| Formula | Symmetry | Case | Functional | Remark | Result |
|---|---|---|---|---|---|
| wurtzite AlN | P63mc | Au on Al's site, net spin 3 μB at charge +1 and 2 μB at charge 0 | DD-r²SCAN | - | mass-weighted displacement ΔQ between the charge states (+1/0) 2.24 amu^½ Å; largest displacement of an atom between the charge states (+1/0) 0.14 Å |
| 4H-SiC | - | Mg dopant on a Si site neighboring the F interstitial, Si(h) site, total magnetization 1 μ_B (q = -2) and 0 μ_B (q = -3) | HISS | one charge is never the lowest (negative U); the pair isn't bound at some charges | mass-weighted displacement ΔQ between the charge states (-2/-3) 1.45 amu^½ Å; largest displacement of an atom between the charge states (-2/-3) 0.19 Å |
| cubic BN | - | missing B atom, spin magnetic moments of 2 and 1 μB in charge states -1 and -2, respectively | HSE06 | - | mass-weighted displacement ΔQ between the charge states (-1/-2) 0.53 amu^½ Å; largest displacement of an atom between the charge states (-1/-2) 0.05 Å |
| α-GaN | - | Cd dopant on a Ga site neighboring a missing Ga atom, spin magnetic moments of 2 and 1 μB in charge states -2 and -3, respectively | DD-r²SCAN | the pair isn't bound at some charges | mass-weighted displacement ΔQ between the charge states (-2/-3) 1.71 amu^½ Å; largest displacement of an atom between the charge states (-2/-3) 0.10 Å |
| diamond cubic Si | - | Sb substitutional neighboring a Te substitutional, spin magnetic moments of 1 and 0 μB in charge states +2 and +1, respectively | HSE06 | it has rearranged away from the named sites; the pair isn't bound at some charges | mass-weighted displacement ΔQ between the charge states (+2/+1) 12.97 amu^½ Å; largest displacement of an atom between the charge states (+2/+1) 0.90 Å |
| cubic Y2O3 | Ia-3 | Al on Y's site, on the Y site with 6 O neighbours at a mean 2.28 Å, net spin 0 μB at charge 0 and 1 μB at charge -1 | DD-r²SCAN | - | mass-weighted displacement ΔQ between the charge states (0/-1) 2.75 amu^½ Å; largest displacement of an atom between the charge states (0/-1) 0.14 Å |
| zinc-blende GaAs | F-43m | Ga on As's site next to interstitial H, net spin 1 μB at charge 0 and 0 μB at charge -1 | DD-r²SCAN | - | mass-weighted displacement ΔQ between the charge states (0/-1) 2.25 amu^½ Å; largest displacement of an atom between the charge states (0/-1) 0.11 Å |
| wurtzite ZnO | - | Ag dopant on a Zn site neighboring a missing Zn atom, spin magnetic moments of 1 and 0 μB in charge states 0 and -1, respectively | r2SCAN | depends on the cell's size | mass-weighted displacement ΔQ between the charge states (0/-1) 0.87 amu^½ Å; largest displacement of an atom between the charge states (0/-1) 0.05 Å |
| ordered Hf0.5Zr0.5O2 | Pc, monoclinic | Ga dopant on a Hf site neighboring a missing O atom, O site, 2 Hf + 1 Zr neighbours at a mean 2.11 Å, net moment 1 μB at charge -2 and 0 μB at charge -3 | r2SCAN | it has rearranged away from the named sites | mass-weighted displacement ΔQ between the charge states (-2/-3) 3.25 amu^½ Å; largest displacement of an atom between the charge states (-2/-3) 0.30 Å |
| low quartz (SiO2) | - | F dopant on an O site neighboring a missing O atom, total magnetic moment 1 μB for q = 0 and 0 μB for q = -1, metastable configuration at q = 0 | r2SCAN | it has rearranged away from the named sites | mass-weighted displacement ΔQ between the charge states (0/-1) 7.30 amu^½ Å; largest displacement of an atom between the charge states (0/-1) 0.73 Å |
| monoclinic HfO2 | P21/c, monoclinic | Nb dopant on a Hf site neighboring a Si dopant on a Hf site, total magnetic moment 2 μB for q = -1 and 1 μB for q = -2, metastable configuration at q = -2 | HSE06 | - | mass-weighted displacement ΔQ between the charge states (-1/-2) 2.45 amu^½ Å; largest displacement of an atom between the charge states (-1/-2) 0.13 Å |
| bixbyite In2O3 | Ia-3, cubic | Se dopant on an O site, spin magnetic moments of 1 and 0 μB in charge states +5 and +4, respectively | HISS | it has rearranged away from the named sites; one charge is never the lowest (negative U); an unsure charge correction | mass-weighted displacement ΔQ between the charge states (+5/+4) 4.44 amu^½ Å; largest displacement of an atom between the charge states (+5/+4) 0.30 Å |
| monoclinic ZrO2 | P21/c, monoclinic | La dopant on a Zr site, spin magnetic moments of 2 and 1 μB in charge states +1 and 0, respectively | HISS | the same atoms are lower as another defect | mass-weighted displacement ΔQ between the charge states (+1/0) 2.55 amu^½ Å; largest displacement of an atom between the charge states (+1/0) 0.23 Å |
| α-Al2O3 | R-3c | N on O's site next to a vacancy of O, net spin 1 μB at charge 0 and 0 μB at charge -1 | r2SCAN | - | mass-weighted displacement ΔQ between the charge states (0/-1) 1.98 amu^½ Å; largest displacement of an atom between the charge states (0/-1) 0.24 Å |
| rutile TiO2 | P42/mnm, tetragonal | Pd dopant on a Ti site, spin magnetic moments of 1 and 0 μB in charge states +1 and 0, respectively | HSE06 | the same atoms are lower as another defect; depends on the cell's size | mass-weighted displacement ΔQ between the charge states (+1/0) 2.97 amu^½ Å; largest displacement of an atom between the charge states (+1/0) 0.21 Å |
| tetragonal SrTiO3 | I4/mcm | Mo on Ti's site, net spin 2 μB at charge 0 and 3 μB at charge -1 | r2SCAN | depends on the cell's size; may include a distortion of the host itself | mass-weighted displacement ΔQ between the charge states (0/-1) 1.18 amu^½ Å; largest displacement of an atom between the charge states (0/-1) 0.05 Å |